DFT results

GGA-PBEsol predicts that Be₂CdZn₃Te₆ in P3m1, no. 156 (under +3% shear between [11̄00] and [112̄0]) has a strain energy Es of 1.990 meV per atom and a stress in shear of 0.789 GPa. rVV10 predicts that TiP₂O₆F₂ in P3̄m1, no. 164 ((0001) in-plane biaxial strain of -0.75%) has a strain energy Es of 1.092 meV per atom and an average in-plane stress (tensile positive) of -1.802 GPa. SevenNet-0 (machine-learned potential) gives Li₂SnGeSe₃S in Cm, no. 8 ((100) in-plane biaxial strain of +0.8%) a strain energy Es of 0.439 meV per atom and an average in-plane stress (tensile positive) of 0.365 GPa. MACE-MPA-0 (machine-learned potential) predicts that Mo2CrMn3 in R-3m (+1% biaxial strain in the (0001) plane, other dimensions held) has a strain energy Es of 3.654 meV per atom and an average in-plane stress (tensile positive) of 4.474 GPa. SevenNet-l3i5 (machine-learned potential) gives GaTaO₄ (gallium tantalate) in Cmmm, no. 65 (+2% uniaxial strain parallel to [010]) a strain energy Es of 2.360 meV per atom and a σ (uniaxial, tension positive) of 3.255 GPa. r2SCAN+SOC predicts that Sr₄ZrPb₃O₁₂ in P1̄, no. 2 (ε_biax = +1.6% in the (010) plane, all other strains zero) has a strain energy Es of 6.866 meV per atom and an average in-plane stress (tensile positive) of 4.575 GPa. GGA-PBEsol predicts that Ca₄N₂ClI in P6̄m2, no. 187 (-3% uniaxial strain parallel to [112̄0]) has a strain energy Es of 6.855 meV per atom and a σ (uniaxial, tension positive) of -3.700 GPa. MACE-MPA-0 (machine-learned potential) predicts that Ga₅Al₂SbAs₆ in R3m, no. 160 (+2% uniaxial strain parallel to [112̄0]) has a strain energy Es of 2.407 meV per atom and a σ (uniaxial, tension positive) of 1.568 GPa. optB86b-vdW gives AlGe₂Sb in I4̄2d, no. 122 ((001) in-plane biaxial strain of -0.8%) a strain energy Es of 0.961 meV per atom and an average in-plane stress (tensile positive) of -0.716 GPa. GGA-PBEsol predicts that zinc-blende gallium nitride in F4̄3m, no. 216 ((110) in-plane biaxial strain of +1%) has a strain energy Es of 2.429 meV per atom and an average in-plane stress (tensile positive) of 3.975 GPa. r²SCAN gives L12 Au₃Cu (under +3.6% shear between [110] and [001]) a strain energy Es of 1.890 meV per atom and a stress in shear of 1.214 GPa. GGA-PBEsol predicts that 10H-silicon carbide in P3m1, no. 156 (uniaxial strain ∥ [0001]: +1%, transverse dimensions constant) has a strain energy Es of 1.733 meV per atom and a σ (uniaxial, tension positive) of 5.333 GPa.